{"formula": "zinc-blende MnN", "sg": "F-43m", "case": "(111) surface", "xc": "r²SCAN", "surface energy σ [J/m^2]": 1.24}
{"formula": "tetragonal Ca1 Li2 O4 Si1", "sg": "I-42m", "case": "(001) surface, another cut of the same face", "xc": "r²SCAN", "remark": "may be polar", "surface energy σ [J/m^2]": 2.23}
{"formula": "WOs5Al7", "sg": "I4mm", "case": "(001) surface", "xc": "r²SCAN", "surface energy σ [J/m^2]": 1.70}
{"formula": "monoclinic Ag2 Se4 Si1 Zn1", "sg": "Pc", "case": "(011) surface", "xc": "r²SCAN+rVV10", "surface energy σ [J/m^2]": 0.36}
{"formula": "rhombohedral Cs1 Ga1 In5 Pt3", "sg": "R-3m", "case": "(0001) surface", "xc": "r²SCAN+rVV10", "surface energy σ [J/m^2]": 0.14}
{"formula": "rhombohedral Al7 As8 S8 Sb1 Zn8", "sg": "R3m", "case": "(10-11) surface", "xc": "r²SCAN", "remark": "may be polar", "surface energy σ [J/m^2]": 0.74}
{"formula": "LiRhAl2", "sg": "Cmme", "case": "(001) surface", "xc": "GGA-PBEsol", "surface energy σ [J/m^2]": 1.28}
{"formula": "tetragonal Pb1 Pd1 Ta4", "sg": "P4/nmm", "case": "(001) surface", "xc": "r²SCAN+rVV10", "surface energy σ [J/m^2]": 0.37}
{"formula": "hexagonal Hf5 Si3", "sg": "P6_3/mcm", "case": "(10-10) surface", "xc": "r²SCAN", "surface energy σ [J/m^2]": 2.34}
{"formula": "BN", "sg": "Fmm2", "case": "(010) surface", "xc": "r²SCAN+rVV10", "surface energy σ [J/m^2]": 0.17}
{"formula": "rhombohedral Ge3 Mg4 Mn1 O12", "sg": "R-3", "case": "(0001) surface", "xc": "r²SCAN+U", "surface energy σ [J/m^2]": 1.13}
{"formula": "orthorhombic ordered Mg0.5Zn0.5As2", "sg": "F222", "case": "(011) surface", "xc": "r²SCAN", "remark": "may be polar", "surface energy σ [J/m^2]": 0.64}
{"formula": "Ca2Rh3Ir3B4", "sg": "P2/m", "case": "(001) surface", "xc": "r²SCAN", "surface energy σ [J/m^2]": 2.23}
{"formula": "tetragonal F2 Mg1 Se2 Sr2", "sg": "I4/mmm", "case": "(001) surface", "xc": "r²SCAN", "surface energy σ [J/m^2]": 0.32}
{"formula": "CsDyTe2", "sg": "R-3m", "case": "(10-11) surface", "xc": "r²SCAN", "surface energy σ [J/m^2]": 0.35}
{"formula": "tetragonal Be2 Li2 Pd3", "sg": "I4/mmm", "case": "(001) surface", "xc": "r²SCAN", "surface energy σ [J/m^2]": 0.31}
{"formula": "tetragonal Ba1 Co2 Si2", "sg": "I4/mmm", "case": "(001) surface, without spin polarization", "xc": "r²SCAN", "surface energy σ [J/m^2]": 0.91}
{"formula": "PtW2N3", "sg": "P-6m2", "case": "(0001) surface", "xc": "r²SCAN", "surface energy σ [J/m^2]": 2.56}
{"formula": "rhombohedral Al1 S8 Ta4", "sg": "R3m", "case": "(01-12) surface", "xc": "r²SCAN", "surface energy σ [J/m^2]": 0.45}
{"formula": "triclinic Cu1 Li1 N16 Na14 O16 Si16", "sg": "P1", "case": "(010) surface", "xc": "r²SCAN", "surface energy σ [J/m^2]": 0.48}
{"formula": "Sc5Ge4", "sg": "Pnma", "case": "(101) surface", "xc": "r²SCAN", "surface energy σ [J/m^2]": 1.27}
{"formula": "monoclinic Cu1 O48 Ta16 Zn7", "sg": "C2/m", "case": "(001) surface", "xc": "r²SCAN", "surface energy σ [J/m^2]": 1.39}
{"formula": "CaHf4O9", "sg": "I-4", "case": "(120) surface", "xc": "r²SCAN", "surface energy σ [J/m^2]": 1.40}
{"formula": "Li4Sc3Zr7Ir8Cu3Sn6Sb4", "sg": "Pm", "case": "(102) surface", "xc": "r²SCAN", "remark": "may be polar", "surface energy σ [J/m^2]": 1.60}